Calculated properties

Crystal & Space group & Method & Remark & Harmonic average of the effective mass of holes over crystal directions [m_e] \\
\hline
yttrium monoaluminate & R32 & SCAN & doubtful & 1.702 \\